Task: estimate the r²SCAN result for CrPd12Ga3 (P4/mmm).
Answer: electrons per atom (filled shells, Cr 3d) 4.8, band centre from the Fermi level (filled shells, Cr 3d) -1.89 eV, electrons per atom (filled shells, Pd 4d) 9.3, band centre from the Fermi level (filled shells, Pd 4d) -2.75 eV, electrons per atom (filled shells, Ga 4s) 1.2 and band centre from the Fermi level (filled shells, Ga 4s) -6.47 eV

Task: estimate the r2SCAN+U result for PbNi(SeO3)2 (Cmc21).
Answer: shear modulus 27.5 GPa, Young's modulus 72.7 GPa, Poisson ratio 0.32, density 5.94 g/cm³, hydrostatic bulk modulus 64.0 GPa and universal anisotropy index 1.3
In the lab, PbNi(SeO3)2 (β, orthorhombic) shows a density of 5.996 g/cm³ (single crystal, calculated from X-ray cell).

Q: What does r2SCAN+rVV10 give for rhombohedral La<sub>8</sub>P<sub>3</sub>SeS<sub>4</sub> (R-3m)?
A: The electrons per atom (filled shells, La 5d) is 2.0, the electrons per atom (filled shells, La 4f) is 0.2, the band centre from the Fermi level (filled shells, La 4f) is -2.48 eV, the electrons per atom (filled shells, P 3p) is 3.7, the band centre from the Fermi level (filled shells, P 3p) is -2.65 eV and the electrons per atom (filled shells, Se 4p) is 4.4.

Task: estimate the r²SCAN result for orthorhombic BiNiSe (Pmn2<sub>1</sub>).
Answer: formation energy -0.25 eV per atom

Task: estimate the r²SCAN result for tetragonal Hf<sub>4</sub>MoIn<sub>3</sub> (P4/mmm).
Answer: unscreened plasma energy of free electrons 3.44 eV, least unscreened plasma energy over polarisations 1.44 eV, lowest plasmon 13.96 eV, sunlight absorbed by an opaque piece 44 %, daylight through a 10 nm film 20 % and width of hyperbolic range 0.00 eV

Q: What does r2SCAN shifted to the HSE06 gap give for monoclinic NaP<sub>4</sub>N<sub>7</sub> (C2/c)?
A: The onset of direct absorption at 1 per μm is 6.16 eV, the calculated onset above band gap is 0.42 eV, the onset of direct absorption at 10 per μm is 6.37 eV, the direct absorption at 589 nm is 0.00 per μm and the efficiency of an ideal solar cell 0.5 μm thick by direct absorption is 0.0 %.

Q: What does r²SCAN give for cubic ordered Zr<sub>3</sub>In<sub>0.5</sub>Al<sub>0.5</sub> (Pm-3)?
A: The nearest neighbours (Zr–Zr) is 2.77 Å, the nearest neighbours (Zr–Al) is 3.12 Å and the nearest neighbours (Zr–In) is 3.13 Å.

Task: estimate the r2SCAN+U result for CaVP4O12 (C2/c).
Answer: mean Bader basin volume (Ca) 11.9 Å³, mean Bader basin volume (V) 10.2 Å³, mean Bader basin volume (P) 2.9 Å³ and mean Bader basin volume (O) 16.5 Å³

Q: What does r2SCAN+U+rVV10 give for monoclinic NiSb<sub>2</sub>F<sub>8</sub>·6H<sub>2</sub>O (P2<sub>1</sub>/c)?
A: The volume is 9.8 Å³ per atom.

Task: estimate the r²SCAN result for rhombohedral NbFe (R-3m).
Answer: net magnetic moment 0.00 μB per atom

Q: What does r²SCAN give for hexagonal CaNi<sub>2</sub>Al (P6<sub>3</sub>/mmc)?
A: The electrons per atom (filled shells, Ni 3d) is 9.0, the band centre from the Fermi level (filled shells, Ni 3d) is -1.76 eV, the electrons per atom (filled shells, Al 3p) is 2.7 and the band centre from the Fermi level (filled shells, Al 3p) is -2.80 eV.

Task: estimate the r²SCAN result for tetragonal Sr<sub>2</sub>Pt<sub>4</sub>GaAs<sub>3</sub> (P-4m2).
Answer: unscreened plasma energy of free electrons 4.24 eV, least unscreened plasma energy over polarisations 2.79 eV, lowest plasmon 14.29 eV, plasmonic quality −ε1/ε2 at 633 nm 0.24, sunlight absorbed by an opaque piece 43 % and daylight through a 10 nm film 38 %

Task: estimate the r²SCAN result for Sr2Pd2Ag (Immm).
Answer: unscreened plasma energy of free electrons 4.26 eV, least unscreened plasma energy over polarisations 3.69 eV, lowest plasmon 6.46 eV, plasmonic quality −ε1/ε2 at 633 nm 0.10, sunlight absorbed by an opaque piece 48 % and daylight through a 10 nm film 40 %

Q: What does r2SCAN+rVV10 give for orthorhombic copper metagermanate (Pmma)?
A: The largest spin moment within a sphere is 0.69 μB and the best other order less best altermagnet is -22 meV per magnetic atom.

Q: What does r2SCAN+rVV10 give for triclinic C<sub>4</sub>H<sub>9</sub>NaO<sub>7</sub> (P-1)?
A: The mean Bader charge (Na) is 0.89 e, the mean Bader charge (H) is 0.51 e, the mean Bader charge (C) is 0.84 e and the mean Bader charge (O) is -1.26 e.

Q: What does r²SCAN give for orthorhombic LaCrSi (Pnma)?
A: The bulk modulus is 70 GPa.

Q: What does r²SCAN give for tetragonal Ca<sub>2</sub>TaPt<sub>4</sub>Ga<sub>3</sub> (P-4m2)?
A: The permittivity at 633 nm (ε1) is -4.0 and the permittivity at 633 nm (ε2) is 25.

Task: estimate the r²SCAN result for orthorhombic Co<sub>6</sub>CuGa<sub>5</sub> (Immm).
Answer: bulk modulus 159 GPa

Task: estimate the r²SCAN result for PtICl3 (C2/m).
Answer: r2SCAN gap without the coupling 0.56 eV

Task: estimate the r²SCAN result for rhombohedral Li<sub>8</sub>TaNb<sub>7</sub>O<sub>24</sub> (R3).
Answer: mean electron effective mass 2.50 electron masses

Q: What does r2SCAN+rVV10 give for Na2(NH3)2B12H12 (P-3m1)?
A: The energy above hull is 50 meV/atom, the cohesive energy is 4.17 eV/atom and the density is 1.19 g/cm³.

Q: What does r²SCAN give for rhombohedral Ag<sub>6</sub>Zn<sub>12</sub>Al (R-3)?
A: The width of hyperbolic range is 0.00 eV and the mean interband ε2 from 800 to 2500 nm is 76.

Q: What does r²SCAN give for hexagonal V<sub>2</sub>CrB<sub>6</sub> (P6/mmm)?
A: The site moments (V) is -0.16 μB and the site moments (Cr) is 1.80 μB.

Task: estimate the HSE06 result for tetragonal Sr<sub>2</sub>YFe<sub>3</sub>O<sub>8</sub> (P4/mmm).
Answer: sizes of the largest moments within atomic spheres (Fe) 3.89 μB and sizes of the largest moments within atomic spheres (O) 0.16 μB

Task: estimate the r2SCAN+rVV10 result for triclinic Nd<sub>2</sub>(C<sub>2</sub>O<sub>4</sub>)<sub>3</sub>·6H<sub>2</sub>O (P-1).
Answer: mean Bader charge (Nd) 2.35 e, mean Bader charge (H) 0.64 e, mean Bader charge (C) 1.76 e and mean Bader charge (O) -1.27 e

Task: estimate the r²SCAN result for orthorhombic SrNiAl<sub>4</sub> (Pmma).
Answer: resistivity times mean free path along worst axis 31.0 ×10⁻¹⁶ Ω m²

Task: estimate the r²SCAN result for tetragonal Zr<sub>5</sub>Al<sub>2</sub>Sn (I4/mcm).
Answer: volume 21.5 Å³ per atom

Q: What does r²SCAN give for monoclinic Na<sub>2</sub>ThNpN<sub>4</sub> (P2/m)?
A: The sizes of spin moments (with spin-orbit coupling, Np) is 1.02 μB.

Task: estimate the r²SCAN result for Ca4Ta2O9 (P63/m).
Answer: bulk over shear modulus 2.05, longitudinal sound speed 5.79 km/s, transverse sound speed 3.15 km/s, mean sound speed 3.51 km/s, Debye temperature 435 K and minimum lattice thermal conductivity 1.2 W/(m K)

Q: What does r2SCAN+U+rVV10 shifted to the HSE06 gap give for monoclinic VH<sub>2</sub>Cl<sub>6</sub> (C2)?
A: The refractive index at long wavelengths is 1.78, the electronic permittivity is 3.15, the refractive index at 589 nm is 1.85, the birefringence at long wavelengths is 0.034, the birefringence at 589 nm is 0.011 and the onset of direct absorption at 1 per μm is 2.26 eV.

Q: What does r2SCAN+U give for AlWO4 (P21/c)?
A: The net magnetic moment is 0.00 μB per atom.

Task: estimate the r2SCAN shifted to the HSE06 gap result for orthorhombic RhS<sub>2</sub> (rhodium disulphide) (Pnma).
Answer: refractive index at long wavelengths 3.90, electronic permittivity 15.2, refractive index at 589 nm 4.57, birefringence at long wavelengths 0.404, birefringence at 589 nm 0.521 and onset of direct absorption at 1 per μm 1.44 eV